molecular O2 at an interstitial site in a-In-Ga-O (In:Ga atomic ratio 1:5) by HISS (remark: a learned potential made the glass; not checked against measurements, and a related check on crystals missed) → standard deviation of the transition level ε(0/-2) over void-adjacent sites 0.16 eV, standard deviation of the transition level ε(0/-1) over void-adjacent sites 0.32 eV, standard deviation of the transition level ε(-1/-2) over void-adjacent sites 0.12 eV